clean (10-10) surface of GaN, neutral Sb atom on N's site, 1.32 nm² surface cell
functional: rev-vdW-DF2//r2SCAN+rVV10
remark: r2SCAN+rVV10 missed its lab check; includes a rearrangement of the surface
ΔE_seg(L6→L2), negative for favourable segregation: -3.77 eV
subsurface segregation energy from layer 6 to layer 3, negative if favored: -0.74 eV